Within rev-vdW-DF2, a substitutional Sn impurity at a lattice site 2.2 Å beneath the (110) surface of Nb is found to have a height of Sn above the clean surface's top atoms of -2.27 Å, a displacement of Sn from the lattice site of 0.02 Å, a distance from Sn to the nearest Nb of 2.89 Å, a Bader charge of Sn of -0.63 e and a largest displacement of a host atom of 0.12 Å.
H interstitial in low-density amorphous InGaZnO4 (4.75 g/cm³) (q = +1, hydroxyl site: O coordinated by Zn (1.92 Å), Zn (1.99 Å), next O 3.11 Å away from H) was studied in r2SCAN (remark: a learned potential made the glass; this method's wavenumbers just missed their lab check), where its harmonic O-H stretch wavenumber equals 3827 cm-1, its O-H bond length equals 0.961 Å and its Bader charge of H equals 0.59 e.
the dissociation of SnFBr2 into SnFBr and Br in the gas phase was studied in B2GP-PLYP-D3(BJ)//ωB97X-D3(BJ) (remark: not checked against measurements), where its bond dissociation energy at 0 K equals 1.23 eV.
A free-standing [100] NW (diameter 1.74 nm) of cubic cobalt aluminide [#221] (Al30Co30 per period, 60 atoms in total) was studied in PBEsol (remark: this method missed its lab check on elements' work functions), where its work function equals 4.42 eV.
The reaction O-H* + Hf(MeCp)2Me2 → O-Hf(MeCp)2Me* + CH4 (Hf(MeCp)2Me2 = dimethylbis(methylcyclopentadienyl)hafnium) at a full inhibitor layer of bis(dimethylamino)dimethylsilane (bound by SiMe2(NMe2)2 + H* → SiC4H12N* + C2H7N; 1.7 per nm²), less one molecule per cell, on amorphous HfO2 surface bearing 6.7 OH groups per nm² (A = 1.19 nm² per cell) was studied in r2SCAN+rVV10 (remark: one patch of a glass that a learned potential made), where its reacting H-C distance at the transition state equals 1.35 Å, its reacting Hf-O distance at the transition state equals 2.78 Å, its reacting O-H distance at the transition state equals 1.28 Å and its reacting Hf-C distance at the transition state equals 2.44 Å.
the first transition state in the aqueous oxidation of the Ge-Si bond of Ge(OSiH3)(SiH3)2-SiH3 (a cluster model of SiGe under its native oxide) by H2O2 (3 further explicit waters, etchant at 1 mol/L, multistep oxidation; at this point: Si-O forms and H transfer) was studied in ωB97M-V/SMD//B3LYP-D4, where its Ge-Si Wiberg bond order (bond to the leaving group) equals 0.74, its intrinsic atomic orbital charge on the central Ge equals 0.19 e and its intrinsic atomic orbital charge on the leaving Si equals 0.65 e.
The jump of one solute Cu atom into a neighboring Ag vacancy in Ag [Fm-3m] (2.9 Å jump with fractional vector 0, 0.5, 0.5) was studied in r2SCAN (remark: not checked against measurements), where its energy barrier equals 0.56 eV.
the gas-phase ion-pair formation e⁻ + Ni(OH)(acac) → Ni(acac)⁺ + OH⁻ + e⁻ (acac: acetylacetonato) was studied in PBE0-D3(BJ)//ωB97X-D3(BJ) (remark: not checked against measurements), where its thermochemical threshold energy at 0 K equals 9.08 eV.
Within r2SCAN, an O atom (bonded to 1 In and 3 Zn at 1.90 to 2.15 Å) in amorphous In-Ga-Zn oxide (In:Ga:Zn = 1:3:6) (defect-free, quenched sample 4) (remark: such values missed their lab check; a learned potential made the glass) is found to have a quadrupole coupling C_Q of ¹⁷O of -3.11 MHz and a field-gradient asymmetry η of 0.49.
Within r2SCAN-D4//ωB97X-D3(BJ), the gas-phase dissociative electron attachment e⁻ + TiCl3(NHMe) → TiCl3⁻ + NHMe (remark: not checked against measurements) is found to have a thermochemical threshold energy at 0 K of 1.50 eV.
The reaction O-GaMe2* + N2O → O-GaMe(OMe)* + N2 (oxidant's insertion; following O-H* + GaMe3 → O-GaMe2* + CH4; the grafted Ga is bonded to one O and one OH of the surface) on hydroxylated β-Ga2O3 substrate, (010) face, OH site density 5.8 nm^-2 (terminal) and 5.8 nm^-2 (bridging) (A = 1.37 nm² per surface cell) was studied in transition-state theory on ωB97M-V//r2SCAN+rVV10 (remark: not checked against measurements), where its log10 of the rate constant of crossing the barrier in s⁻¹ (from the adsorbed state, 300 °C) equals -7.5 and its log10 of the rate constant of crossing the barrier in s⁻¹ (from the adsorbed state, 400 °C) equals -4.4.
Within optB88-vdW//rev-vdW-DF2, the dissociation of adsorbed WO2Br2 into adsorbed WO2Br and Br on W(110) (remark: this method puts whole depositions too far uphill; a bond is so stretched that an adsorbate may be little more than its pieces) is found to have a reaction energy (each species adsorbed separately) of -0.24 eV.
Within PBEsol ΔSCF on r2SCAN+rVV10 geometries, a surface Mo atom (bonded to 10 Mo, and to Ta and Cl of the adsorbate; level with the adsorbate-free surface's top heavy atom; one of 2 alike) beside the adsorbed product of the step TaCl5 → TaCl4* + Cl* on clean Mo(110) surface (0.89 nm⁻² coverage) (remark: its lab check passed, but had no case like this; the product may have lower forms) is found to have a core-level Mo 3d5/2 binding energy (from the Fermi level, calibrated to one measured line) of 227.57 eV and a core-level Mo 3d5/2 binding-energy shift (relative to the substrate's own line) of -0.33 eV.
Within harmonic transition-state theory on RPBE//rev-vdW-DF2, the dissociation of adsorbed CH2CH into adsorbed CH2C and H on Ru(0001) is found to have a log10 of the forward rate constant in s⁻¹ (200 °C) of 12.7, a log10 of the forward rate constant in s⁻¹ (300 °C) of 12.8, a log10 of the forward rate constant in s⁻¹ (400 °C) of 12.8 and a log10 of the backward rate constant in s⁻¹ (300 °C, per site at unit coverages) of 7.8.
the reaction Rh(acac)(cod)(g) + 53/2 O3(g) → Rh(s) + 13 CO2(g) + 7 H2(g) + 53/2 O2(g) + 5/2 H2O(g) (acac: acetylacetonate, cod: 1,5-cyclooctadiene) was studied in ωB97M-V with measured sublimation enthalpies (remark: this method missed its lab check), where its reaction enthalpy at 298 K equals -105.43 eV.
Within r2SCAN + Landauer transport, Zn substituting for Ni at the Σ3 (112)[1-10] symmetric tilt grain boundary in CsCl-type NiAl (2.49 at/nm² of solute) (remark: this method missed its lab check on pure metals' clean boundaries; may not be converged) is found to have a specific resistance added to the clean boundary's of 0.033 fΩ m², a specific resistance of 0.324 fΩ m², a mean electron reflection probability of 25.3 % and a Landauer conductance per area of 0.7815 ×10¹⁵ S/m².
An ordered substitutional alloy with B occupying 1/2 of the Al sites in aluminum nitride [#186] (B4 parent lattice, cell formula AlBN2, cell symmetry P3m1, total charge 0, complete (0001) planes of B, [0001] tensile test under uniaxial stress conditions) was studied in r2SCAN, where its true tensile stress (at 15% tensile strain) equals 57.1 GPa, its true tensile stress (at 16.2% tensile strain) equals 56.1 GPa and its true tensile stress (at 17.5% tensile strain) equals 53.9 GPa.
The reaction [C2H3O2]* + Mo(NtBu)2(NMe2)2 → NMe2* + [C2H3O2]Mo(NtBu)2(NMe2) (Mo(NtBu)2(NMe2)2 = bis(tert-butylimido)bis(dimethylamido)molybdenum) at a full inhibitor layer of acetic acid (bound by AcOH + OH* → C2H3O2* + H2O; 3.4 per nm²) on amorphous SiO2 surface bearing 4.1 OH groups per nm² (supercell area 1.45 nm², p_gas = 10 Pa) was studied in transition-state theory on ωB97M-V//r2SCAN+rVV10 (remark: not checked against measurements; from a constrained structure, not a true saddle; one patch of a glass that a learned potential made; the slab has a lower form; with estimated vibrations), where its log10 of the rate constant of the reaction from the adsorbed state in s⁻¹ (250 °C) equals 0.5.
The reaction HfCp(NMe2)3 → Hf(C5H5)(NMe2)2* + NMe2* (HfCp(NMe2)3 = (cyclopentadienyl)tris(dimethylamido)hafnium) at a full inhibitor layer of benzotriazole (bound by benzotriazole → C6H4N3* + ½ H2; 4.7 per nm²) on bare Cu(111) (1.48 nm² cell) was studied in optB88-vdW//r2SCAN+rVV10 (remark: not checked against measurements; a surface atom is drawn up, over an unknown barrier; from a constrained structure, not a true saddle), where its transition-state energy (relative to the separated reactants) equals 2.65 eV, its activation barrier (from the adsorbed state) equals 3.48 eV and its shift of the transition-state energy by the inhibitor (inhibited less uninhibited surface, each at its best site) equals 3.05 eV.
Within LAK on r2SCAN geometries, an O atom (bonded to 1 In, 1 Ga and 3 Zn at 2.01 to 2.31 Å) in a-InGaZnO (In:Ga:Zn = 1:3:2) (pristine, quenched model 3) (remark: such values missed their lab check; a learned potential made the glass) is found to have a quadrupole coupling C_Q of ¹⁷O of 1.63 MHz.
D022 Al3Hf (Al3Ti-type structure) was studied in LAK (remark: not checked against measurements), where its ballistic conductance per area (across the (001) plane) equals 0.474 ×10¹⁵ S/m², its ballistic conductance per area (across the (100) plane) equals 0.521 ×10¹⁵ S/m², its ballistic conductance per area (across the (110) plane) equals 0.467 ×10¹⁵ S/m², its ballistic conductance per area (across the (101) plane) equals 0.516 ×10¹⁵ S/m², its ballistic conductance per area (across the (111) plane) equals 0.476 ×10¹⁵ S/m² and its ballistic conductance per area (mean over all planes) equals 0.495 ×10¹⁵ S/m².
RuO4 adsorbed on OH-passivated 4H-SiC(0001) (one Si–OH bond per topmost Si) (supercell area 0.98 nm², p_gas = 10 Pa) was studied in transition-state theory on optB88-vdW//r2SCAN+rVV10 (remark: not checked against measurements; an electron probably moves on adsorption; on the hexagonally stacked one of this polytype's two terraces), where its log10 of the equilibrium fractional coverage by the intact molecule, ignoring reactions (250 °C) equals -8.1.
A Cl atom (bonded to Al) of intact adsorbed AlCl3 on bare NiSi(010), in the setting Pnma, whose b is the shortest axis (coverage 0.89 per nm²) was studied in r2SCAN on r2SCAN+rVV10 geometries (remark: the thin slab distorts; the surface is metastable, as it has a lower form), where its Bader charge of Cl (ground state) equals -0.80 e.
Within B2GP-PLYP-D3(BJ)//ωB97X-D3(BJ), the gas-phase dissociative ionization e⁻ + AlH2Ph → AlHPh⁺ + H + 2 e⁻ (remark: not checked against measurements) is found to have a thermochemical threshold energy at 0 K of 9.95 eV.
Within ωB97X-D3(BJ), gaseous SiHBrI2⁻ (doublet, anion of: bromodiiodosilane) is found to have a I-Si-I angle of 150 degrees.
An O atom (bonded to 4 In; 1.93 Å from the defect) at interstitial H (charge +1; as a hydroxyl; nearest metals In at 2.5 Å, In at 2.5 Å, In at 2.6 Å, In at 2.7 Å and In at 2.8 Å) in In2O3 in the amorphous state was studied in r2SCAN (remark: not checked against measurements; a learned potential made the glass; without the cell's charged background, about 0.2 eV higher per unit of positive charge; with the core hole its sign may differ), where its initial-state O 1s binding-energy shift (relative to its element's mean in the defect-free film) equals 0.33 eV and its initial-state O 1s binding-energy shift (relative to the same atom without the defect) equals 0.14 eV.
fcc gold (r2SCAN-relaxed structure) was studied in PBEsol, where its product ρλ of resistivity and mean free path (constant mean free path) equals 8.54 ×10⁻¹⁶ Ω m².
Within ωB97M-V//ωB97X-D3(BJ), the gas-phase dissociative ionization e⁻ + HfBr(NMe2)3 → Hf(NMe2)3 + Br⁺ + 2 e⁻ (remark: not checked against measurements) is found to have a thermochemical threshold energy at 0 K of 16.72 eV.
a W vacancy in a stack of amorphous SiO2 between W(110) electrodes with 1.8 more O per nm² (in the interfacial atomic layer of the electrode at interface 1, 2 O and 8 W nearest neighbours, areal density 8.8×10¹³ cm⁻²) was studied in HSE06 (remark: one site in one model; a hybrid's energy for a metal is a doubtful reference; not checked against measurements), where its formation energy at the electrode's Fermi level (against bcc W) equals 1.40 eV.
The reaction C4H12NSi* + H2O → C4H13NOSi + H* at a full inhibitor layer of bis(dimethylamino)dimethylsilane (bound by SiMe2(NMe2)2 + H* → SiC4H12N* + C2H7N; 1.8 per nm²) on amorphous Al2O3 surface bearing 7.2 OH groups per nm² (A = 1.11 nm² per cell) was studied in r2SCAN+rVV10 (remark: this method missed its lab check on layers' densities and losses; one patch of a glass that a learned potential made; the slab has a lower form), where its reaction energy (from the separated reactants to the adsorbed products) equals 0.36 eV, its reaction energy (from the separated reactants to the separated products) equals 1.16 eV, its reaction energy (from the separated reactants to the separated products, with the surface annealed) equals 1.00 eV and its desorption energy of the gaseous product equals 0.80 eV.
an isolated neutral P–Ni atom pair (lowest electronic state found, interaction energy divided by the bare nuclear Coulomb repulsion) was studied in scalar-relativistic r2SCAN (remark: not checked against measurements), where its screening function (1.1 Å apart) equals 0.00563, its screening function (1.2 Å apart) equals 0.00366, its screening function (1.3 Å apart) equals 0.00226, its screening function (1.4 Å apart) equals 0.00123, its screening function (1.5 Å apart) equals 0.000462 and its screening function (1.6 Å apart) equals -7.66e-05.
Within HSE06, V_O near the a-ZrO2/a-Al2O3 interface (a-Al2O3 side, 0.9 Å from interface 1, local coordination 2 Al + 1 Zr) (remark: one site in one model; a metastable level; includes a wider rearrangement of the stack; not converged with the cell's size; a lower structure may be missing; this method missed its lab check) is found to have a transition level above valence band of amorphous ZrO2 (+2/+1) of 4.55 eV, a transition level below conduction band of amorphous ZrO2 (+2/+1) of 0.51 eV, a transition level above valence band of amorphous Al2O3 (+2/+1) of 4.57 eV and a transition level below conduction band of amorphous Al2O3 (+2/+1) of 0.87 eV.